First-principles data

At the DFT-PBE level, a nanosheet of ScTeCl (at the lattice parameters of GaTeCl) shows an electron affinity (EA) of 5.17 eV.

According to DFT-r2SCAN, rhombohedral BiRuAl$_{2}$O$_{6}$ (R3) has a calculated bandgap energy of 0.00 eV.

At the DFT-HSE06 level, orthorhombic Na$_{2}$LiS$_{3}$ (Amm2) shows a calculated lowest direct band-gap energy E$_{dir}$ of 2.768 eV.

At the r²SCAN+D4 level, tetragonal InGaO$_{2}$ (P4mm) shows an electronic density of states near the Fermi level (within about 0.2 eV) of 0.397 states/eV per atom and a mean Fermi speed of 2.982 10⁵ m/s.